Compound; Symmetry; Case; Functional; Remark; ⁶⁹Ga isotropic hyperfine coupling [MHz]; Axial hyperfine coupling constant b of ⁶⁹Ga (with A∥ = a + 2b) [MHz]
wurtzite GaN; P63mc; Li_{Ga}, charge -1, spin 1/2, about C3v symmetry, nucleus: Ga with 4 N at 1.94 to 1.95 Å, 4.37 Å from the atom with the most spin, mean of 6 alike; HSE06; the isotropic part lacks core polarization; -6.78; 0.80